DFT results

The (111) surface of Cs2ThCl6 in Fm-3m (12.3 Å film) was studied in MACE-MPA-0 (machine-learned potential), where its surface energy γ equals 0.05 J m⁻².

The (110) surface of Ti3TaCoAl5 in P4mm (5.9 Å film) was studied in r2SCAN+rVV10 (remark: doubtful: it includes the strain energy of another functional's geometry), where its surface energy γ equals 2.21 J m⁻².

Within mBEEF, the (11-20) TiZnGa surface in P63/mmc (8.4 Å thick) (remark: doubtful: it includes the strain energy of another functional's geometry) is found to have a surface energy γ of 1.52 J m⁻².

Within HSE06, the (010) CuSnSbSe3 surface in P21/m (4.0 Å thick) (remark: doubtful: it includes the strain energy of another functional's geometry) is found to have a surface energy γ of 0.14 J m⁻².

Within vdW-DF-C09, the (010) Mg5VRh6 surface in Cmmm (19.4 Å thick) (remark: doubtful: it includes the strain energy of another functional's geometry) is found to have a surface energy γ of 1.78 J m⁻².

Within r2SCAN+D3(BJ), the (111) body-centered cubic vanadium surface (7.7 Å thick) is found to have a surface energy γ of 3.54 J m⁻². Measurements on V (bcc, Im-3m) find a mean surface energy of 2.5 J/m².

the (10-11) Mg2YAs2 surface in P-3m1 (13.1 Å thick) was studied in HSEsol (remark: doubtful: it includes the strain energy of another functional's geometry), where its surface energy γ equals 0.70 J m⁻².

Within HSE06, the (110) RuPt2Ni2Al5 surface in P4mm (4.2 Å thick) (remark: doubtful: it includes the strain energy of another functional's geometry) is found to have a surface energy γ of 1.73 J m⁻².

The (001) surface of CsAuTeSe2 in C2/c (14.5 Å film) was studied in PET-OMat-S (machine-learned potential), where its surface energy γ equals 0.06 J m⁻².

The (100) surface of BaNiGa3 in I4mm (8.8 Å film) was studied in r2SCAN, where its surface energy γ equals 0.81 J m⁻².

the (100) Pt8Al surface in I4/mmm (16.5 Å thick) was studied in r2SCAN, where its surface energy γ equals 2.23 J m⁻².

Within MEAM (force field), the (100) FePd3 surface in I4/mmm (7.7 Å thick) is found to have a surface energy γ of 1.97 J m⁻².